DFT results

When NiAl₂ (Fm3̄m) is calculated with HISS, the density of states within about 0.4 eV of the Fermi level is 0.355 states/eV per atom and the highest zone-centre vibration of the computed cell is 332.8 cm⁻¹.
We ran PBEsol on Hf₂Ti₃VIn₂C₂ (Fmmm) and found that its density of states within about 0.4 eV of the Fermi level is 0.767 states/eV per atom, its shear modulus (Hill average) is 85.48 GPa, its Young's modulus (Hill average) is 218.1 GPa, its highest zone-centre vibration of the computed cell is 657.3 cm⁻¹, its Poisson's ratio (Hill average) is 0.276 and its longitudinal speed of sound in a polycrystal is 5.664 km/s.
When NiPt₂Co (P4/mmm) is calculated with PBEsol+SOC, the density of states within about 0.4 eV of the Fermi level is 1.381 states/eV per atom, the largest spin moment on one atom is 1.893 μB and the largest orbital moment on one atom, in size is 0.118 μB.
We ran MS-B86bl on RuNi₃Si₈ (Pm3̄m) (+2.4% biaxial strain in the (001) plane, other dimensions held) and found that its density of states within about 0.4 eV of the Fermi level is 0.238 states/eV per atom.
We ran HSE06 on AuSeO3 (P21/m) and found that its density of states within about 0.4 eV of the Fermi level is 0.262 states/eV per atom.
We ran SG4 on Pd₅In₇ (I4mm) and found that its density of states within about 0.4 eV of the Fermi level is 0.362 states/eV per atom.
When SnAs₃ (Pmm2) is calculated with PBEsol, the density of states within about 0.4 eV of the Fermi level is 0.407 states/eV per atom and the highest zone-centre vibration of the computed cell is 193.9 cm⁻¹.
We ran PBEsol on InHfIr₂ (I4/mmm) and found that its density of states within about 0.4 eV of the Fermi level is 0.245 states/eV per atom and its highest zone-centre vibration of the computed cell is 188.3 cm⁻¹.